{"compound": "Si0.5Ge0.5(100)-(2×1), with one Cl on each dimer atom", "system": "etch step (*Ge)(*Si)GeCl2 + H(g) → (*Ge)GeHCl2 + *Si• (H• breaking the Ge-Si back bond, from the Ge side; once the site has reacted with 1 Cl2), at a site with one Ge that starts bonded to Cl at 2.18, Cl at 2.27, Si at 2.44 and Ge at 2.52 Å, whose 2.44 Å bond breaks, 1.22 nm² cell", "method": "transition-state theory on RPBE//r2SCAN+rVV10", "remark": "r2SCAN+rVV10 missed its lab check on barriers; a lower path may exist; for an etchant aimed at that atom, though a free one may go elsewhere; includes the strain of a crowded layer; one random arrangement of the alloy; semilocal DFT tends to lower or remove radicals' barriers", "common logarithm of the rate in s⁻¹ per empty site for crossing the barrier from the gas at 1 Torr and 25 °C": 0.2, "common logarithm of the rate in s⁻¹ per empty site for crossing the barrier from the gas at 1 Torr and 250 °C": 2.5, "common logarithm of the rate in s⁻¹ per empty site for crossing the barrier from the gas at 1 Torr and 600 °C": 3.7}
{"compound": "(01-12) GaF3 at the fivefold site", "system": "ligand transfer F* + HBr → Br* + HF, which hands Br to a top Ga atom (originally bonded to 5 F), 2.01 nm² cell", "method": "transition-state theory on rev-vdW-DF2//r2SCAN+rVV10", "remark": "r2SCAN+rVV10 missed its lab check on barriers; a higher saddle may lie on the way; a lower path may exist; the products lie above the transition state; the saddle covers only a later part of the step", "log10 of the pseudo-first-order rate constant in s⁻¹ per free site, from the gas at 1 Torr and 150 °C": 4.3, "log10 of the pseudo-first-order rate constant in s⁻¹ per free site, from the gas at 1 Torr and 250 °C": 3.9, "log10 of the pseudo-first-order rate constant in s⁻¹ per free site, from the gas at 1 Torr and 350 °C": 3.7, "log10 of the rate constant in reciprocal seconds for surmounting the barrier from the start of the path, at 150 °C": 4.0, "log10 of the rate constant in reciprocal seconds for surmounting the barrier from the start of the path, at 250 °C": 5.8, "log10 of the rate constant in reciprocal seconds for surmounting the barrier from the start of the path, at 350 °C": 7.1}
{"compound": "β-Si3N4(10-10) with a mixed termination of 4.5 NH2 nm⁻² and 4.5 NH nm⁻²", "system": "etch step (*N)Si(OH)3 + H2O(g) → *NH + Si(OH)4(g) (H2O breaking the last Si-N back bond; once the site has reacted with 2 H2O; the site also has a dative bond to *NH2), 1.32 nm² cell", "method": "transition-state theory on rev-vdW-DF2//r2SCAN+rVV10", "remark": "r2SCAN+rVV10 missed its lab check on barriers; a barrierless path may exist; a higher saddle may lie on the way; a lower path may exist", "common logarithm of the rate in s⁻¹ per empty site for crossing the barrier from the gas at 1 Torr and 250 °C": -2.2, "common logarithm of the rate in s⁻¹ per empty site for crossing the barrier from the gas at 1 Torr and 600 °C": -0.4, "log10 of the rate constant in s⁻¹ for reaction from the adsorbed state at 25 °C": -5.9, "log10 of the rate constant in s⁻¹ for reaction from the adsorbed state at 250 °C": 1.9, "log10 of the rate constant in s⁻¹ for reaction from the adsorbed state at 600 °C": 6.0}
{"compound": "F-covered amorphous SiO2 (4.1 F atoms/nm²)", "system": "ligand transfer F* + AlCl3 → Cl* + AlFCl2, which hands Cl to a top Si atom (originally bonded to 3 O and 1 F), 1.45 nm² cell", "method": "transition-state theory on ωB97M-V//r2SCAN+rVV10", "remark": "r2SCAN+rVV10 missed its lab check on barriers; a higher saddle may lie on the way; one patch of a glass that a learned potential made; the products lie above the transition state; the surface is metastable, as it has a lower form", "log10 of the pseudo-first-order rate constant in s⁻¹ per free site, from the gas at 1 Torr and 150 °C": -2.4, "log10 of the pseudo-first-order rate constant in s⁻¹ per free site, from the gas at 1 Torr and 250 °C": -1.8, "log10 of the pseudo-first-order rate constant in s⁻¹ per free site, from the gas at 1 Torr and 350 °C": -1.3, "log10 of the rate constant (s⁻¹) from the adsorbed state at 150 °C": -0.8, "log10 of the rate constant (s⁻¹) from the adsorbed state at 250 °C": 1.7, "log10 of the rate constant (s⁻¹) from the adsorbed state at 350 °C": 3.4}
{"compound": "hydroxylated α-phase Al2O3(0001) at 15.3 bridging OH per nm²", "system": "reaction O-H* + AlMe2Cl → O-AlMe2* + HCl (first ligand exchange), 1.37 nm² cell", "method": "transition-state theory on RPBE//r2SCAN+rVV10", "remark": "r2SCAN+rVV10 missed its lab check on barriers; a lower path may exist; the saddle may be that of another motion", "log_10 r for barrier crossing from the gas phase (r in s⁻¹ per unoccupied site, p = 1 Torr, T = 400 °C)": -5.1, "log10 of the rate constant (s⁻¹) for reaction from the adsorbed state at 100 °C": -2.8, "log10 of the rate constant (s⁻¹) for reaction from the adsorbed state at 200 °C": 0.7, "log10 of the rate constant (s⁻¹) for reaction from the adsorbed state at 300 °C": 3.0, "log10 of the rate constant (s⁻¹) for reaction from the adsorbed state at 400 °C": 4.6}
{"compound": "Cl-passivated Ge(001)-(2×1)", "system": "reaction SiH4(g) + Cl* → SiH3* + HCl(g) (exchange with a surface group; the two bonds swap partners) at a surface Sn atom next to Ge, 2.56 nm² cell", "method": "transition-state theory on rev-vdW-DF2//r2SCAN+rVV10", "remark": "not checked against measurements", "lg(r/s⁻¹) per free surface site, gas → TS, 1 Torr, 300 °C": -8.6, "lg(r/s⁻¹) per free surface site, gas → TS, 1 Torr, 400 °C": -6.8, "lg(r/s⁻¹) per free surface site, gas → TS, 1 Torr, 500 °C": -5.5}
{"compound": "H-Si(100) surface (2×1, 1 H on each dimer atom)", "system": "etch step (*Si)2(*SiH)SiF + HF(g) → (*Si)(*SiH)SiF2 + *SiH (HF breaking the Si-Si back bond; doped with P; P in place of a subsurface Si, two bonds from the site), 1.18 nm² cell", "method": "transition-state theory on RPBE//r2SCAN+rVV10", "remark": "r2SCAN+rVV10 missed its lab check on barriers; a state is metallic, and so sensitive to the k-mesh; for very heavy doping, and the dopant's effect is uncertain by about 0.1 eV", "common logarithm of the rate in s⁻¹ per empty site for crossing the barrier from the gas at 1 Torr and 25 °C": -21.6, "common logarithm of the rate in s⁻¹ per empty site for crossing the barrier from the gas at 1 Torr and 250 °C": -10.9, "common logarithm of the rate in s⁻¹ per empty site for crossing the barrier from the gas at 1 Torr and 600 °C": -5.1}
{"compound": "Ge(100)-(2×1), with one F on each dimer atom", "system": "etch step (*Ge)2GeF2 + H2O(g) → (*Ge)GeF2(OH) + *GeH (H2O breaking the Ge-Ge back bond; once the site has reacted with 1 F2), 1.28 nm² cell", "method": "transition-state theory on HSE06-D3(BJ)//r2SCAN+rVV10 with a ωB97M-V cluster correction", "remark": "r2SCAN+rVV10 missed its lab check on barriers", "common logarithm of the rate in s⁻¹ per empty site for crossing the barrier from the gas at 1 Torr and 250 °C": -6.6, "common logarithm of the rate in s⁻¹ per empty site for crossing the barrier from the gas at 1 Torr and 600 °C": -3.0, "log10 of the rate constant in s⁻¹ for reaction from the adsorbed state at 25 °C": -13.6, "log10 of the rate constant in s⁻¹ for reaction from the adsorbed state at 250 °C": -2.4, "log10 of the rate constant in s⁻¹ for reaction from the adsorbed state at 600 °C": 3.5}
{"compound": "otherwise H-saturated diamond(001)-2×1 slab", "system": "reaction H2O(g) → OH* + H* (dissociative adsorption) at the two atoms of one dimer (bare C and bare C), 1.01 nm² cell", "method": "transition-state theory on r2SCAN+rVV10", "remark": "this method missed its lab check on barriers", "lg(r/s⁻¹) per free surface site, gas → TS, 1 Torr, 700 °C": -0.8, "lg(r/s⁻¹) per free surface site, gas → TS, 1 Torr, 900 °C": -0.2, "lg(r/s⁻¹) per free surface site, gas → TS, 1 Torr, 1100 °C": 0.3, "log10 of the rate constant in s⁻¹ from the adsorbed state at 700 °C": 6.3}
{"compound": "SnF4(001)", "system": "ligand transfer F* + AlCl(CH3)2 → CH3* + AlFCl(CH3), which hands CH3 to a top Sn atom (originally bonded to 6 F), 1.65 nm² cell", "method": "transition-state theory on RPBE//r2SCAN+rVV10", "remark": "r2SCAN+rVV10 missed its lab check on barriers; a higher saddle may lie on the way; the barrier may be largely the molecule's release from another site", "log10 of the pseudo-first-order rate constant in s⁻¹ per free site, from the gas at 1 Torr and 150 °C": -12.9, "log10 of the pseudo-first-order rate constant in s⁻¹ per free site, from the gas at 1 Torr and 250 °C": -10.7, "log10 of the pseudo-first-order rate constant in s⁻¹ per free site, from the gas at 1 Torr and 350 °C": -9.2}
{"compound": "4H-SiC(0001), with one H on each top Si atom", "system": "etch step (*C)3Si• + COF2(g) → (*C)3SiF + COF(g) (the dangling bond taking F from COF2), 0.98 nm² cell", "method": "transition-state theory on HSE06-D3(BJ)//r2SCAN+rVV10", "remark": "this method missed its lab check on barriers; on the hexagonally stacked one of this polytype's two terraces; semilocal DFT tends to lower or remove radicals' barriers", "common logarithm of the rate in s⁻¹ per empty site for crossing the barrier from the gas at 1 Torr and 25 °C": -13.3, "common logarithm of the rate in s⁻¹ per empty site for crossing the barrier from the gas at 1 Torr and 250 °C": -6.3, "common logarithm of the rate in s⁻¹ per empty site for crossing the barrier from the gas at 1 Torr and 600 °C": -2.3, "log10 of the rate constant in s⁻¹ for reaction from the adsorbed state at 25 °C": -5.1, "log10 of the rate constant in s⁻¹ for reaction from the adsorbed state at 250 °C": 2.6}